DFT results

| crystal | system | theory | remark | result |
|---|---|---|---|---|
| gas-phase dissociative ionization e⁻ + 1,3-C4F6 → C2F3⁺ + C2F3 + 2 e⁻ | parent molecule: hexafluoro-1,3-butadiene | ωB97M-V//ωB97X-D3(BJ) | a ground state's spin is unsure | thermochemical threshold energy at 0 K 15.39 eV |
| amorphous indium gallium zinc oxide with an atomic ratio of In:Ga:Zn = 2:2:1 | In atom (bonded to 5 O; 3.40 Å from the defect) at interstitial H (charge -1; as H on metal; nearest metals In at 1.8 Å, Ga at 1.9 Å, Zn at 3.3 Å, In at 3.4 Å and In at 3.4 Å) | HSE06 on r2SCAN geometries | such values missed their lab check, which had only other elements; a learned potential made the glass; usually not the lowest form at this charge; includes a lasting rearrangement of the glass | quadrupole coupling C_Q of ¹¹⁵In -100 MHz |
| gaseous NiCl2(AsH3) | - | ωB97M(2)//PBE0-D3(BJ) | - | energy of the broken-symmetry singlet relative to the triplet 8.4 kJ/mol |
| α-cristobalite SiO$_{2}$(101) slab terminated by 4.9 single Si–OH groups per nm² of surface | etch step (*O)3Si(SH) + HF(g) + H2O(g) → (*O)2SiF(SH) + *OH + H2O(g) (HF breaking the Si-O back bond, with H2O as the proton's relay), simulation box with 1.63 nm² in-plane area | r2SCAN+rVV10 | - | change in the cell's outward dipole (after the step, with any gaseous product gone, from the surface before the step) 0.15 e Å |
| single Pd atom on free-standing monolayer 1H-WSe$_{2}$ with one Se of the top layer substituted by O | at the transition state for crossing the sheet | r2SCAN+rVV10 | - | height above the sheet's mid-plane -0.09 Å; Bader charge of Pd -0.23 e; Hirshfeld moment of Pd 0.01 μB; net spin moment 0 μB; shortest Pd-Se distance 2.40 Å; shortest Pd-W distance 2.44 Å |
| the reaction CH3N(CH)CH2CN(CH3)CH3* → CH3N(CH)CH2CN(CH2)CH3* + H* on Co(0001) | - | RPBE//rev-vdW-DF2 | not checked against measurements | reaction energy (each species adsorbed separately) 0.20 eV |
| dimerized Si(100) (2×1) with a single H chemisorbed on every dimer atom | one impact of a neutral 25 eV He atom, incident along the normal, on a line that passes 1.92 Å from Si 1.2 Å below the top and 0.14 Å from Si 2.5 Å below the top, slab at 0 K | r2SCAN molecular dynamics | not checked against measurements; the pseudopotentials make the closest collision's repulsion too low; a longer run might end differently; one trajectory, not a mean | number of the slab's bonds left broken 0.00 |
| InGaZnO$_{4}$ in a low-density amorphous state at 4.75 g/cm³ | O atom (neighbours Ga at 1.82 Å (which has 4 O), In at 2.08 Å (5 O), In at 2.18 Å (5 O)), no defects, quench #1 | LAK ΔSCF on r2SCAN geometries | not checked against measurements; a learned potential made the glass | core-level O 1s binding-energy shift (relative to its element's mean in the defect-free film) 0.17 eV |
| beta-Ga$_{2}$O$_{3}$ | gallium monovacancy, 4-fold O-coordinated Ga site, mean distance 1.84 Å, total magnetic moment 3 μB for q = +2 and 2 μB for q = +1 | HSE | the same atoms are lower as another defect; the spin is unsure; such energies were too low in their lab check | vertical emission energy if radiative (electron capture at charge +2) 2.33 eV |
| an isolated pair of neutral B and Zn atoms | lowest electronic state found, head-on collision, by centre-of-mass energy | scalar-relativistic LDA | not checked against measurements | distance of closest approach (at 1 eV) 1.559 Å; distance of closest approach (at 3 eV) 1.423 Å; distance of closest approach (at 10 eV) 1.196 Å; distance of closest approach (at 30 eV) 0.952 Å; distance of closest approach (at 100 eV) 0.702 Å; distance of closest approach (at 300 eV) 0.515 Å |
| O-transfer step from adsorbed CF$_{3}$C(O)$_{2}$CHC(O)O to the Cu(111) surface, CF$_{3}$C(O)$_{2}$CHC(O)O* → CF$_{3}$C(O)$_{2}$CHCO* + O* | - | optB88-vdW//rev-vdW-DF2 | not checked against measurements | reaction energy (each species adsorbed separately) 0.31 eV |
| amorphous indium gallium zinc oxide with an atomic ratio of In:Ga:Zn = 1:4:1 | Ga atom (bonded to 4 O; 3.89 Å from the defect) at an O vacancy holding one H (charge +1; as H on metal; the missing O was bonded to 3 Ga; nearest metals Ga at 1.8 Å, Ga at 2.0 Å, Ga at 2.2 Å, Ga at 3.1 Å and Zn at 3.1 Å) | r²SCAN | such values missed their lab check; a learned potential made the glass; the sign means little, as η is near 1 | quadrupole coupling C_Q of ⁷¹Ga 11.3 MHz; field-gradient asymmetry η 0.97 |
| isolated neutral Sb–I diatomic system | lowest-energy spin-unrestricted solution found | scalar-relativistic r2SCAN | - | expectation value of S² (2.4 Å apart) 2.01 |
| indium zinc oxide (amorphous, 2 In per 1 Zn) | Zn atom (bonded to 4 O at 1.93 to 2.13 Å), no defects, quench #2 | r2SCAN with semicore states | such values missed their lab check; a learned potential made the glass | quadrupole coupling C_Q of ⁶⁷Zn -30.1 MHz |
| gas-phase reaction Zr(NMe2)4(thf) → Zr(NMe2)4 + THF | thf: tetrahydrofuran | ωB97M(2)//PBE0-D3(BJ) | not checked against measurements | bond dissociation enthalpy at 298 K 54.2 kJ/mol |
| CH3NCCH2 adsorbed on Ru(10-11) | - | r2SCAN+rVV10//rev-vdW-DF2 | the same calculation in rev-vdW-DF2 missed its lab check on binding energies | harmonic free energy of adsorption at 10 Pa (200 °C) -2.36 eV; harmonic free energy of adsorption at 10 Pa (300 °C) -2.06 eV; harmonic free energy of adsorption at 10 Pa (400 °C) -1.76 eV |